Calculated properties

- α-cristobalite SiO2(101) with 4.9 single silanols per nm², reaction O-Pd(acac)* + H2 → O-PdH* + Hacac (co-reactant's ligand exchange; following O-H* + Pd(acac)2 → O-Pd(acac)* + Hacac; the grafted Pd is bonded to one O and one OH of the surface), 1.63 nm² cell: transition-state theory on RPBE//r2SCAN+rVV10 (remark: r2SCAN+rVV10 missed its lab check on barriers) common logarithm of the reaction rate in s⁻¹ per open site under 1 Torr of reactant gas at 100 °C -14.2, common logarithm of the reaction rate in s⁻¹ per open site under 1 Torr of reactant gas at 200 °C -10.3, common logarithm of the reaction rate in s⁻¹ per open site under 1 Torr of reactant gas at 300 °C -7.9, common logarithm of the reaction rate in s⁻¹ per open site under 1 Torr of reactant gas at 400 °C -6.1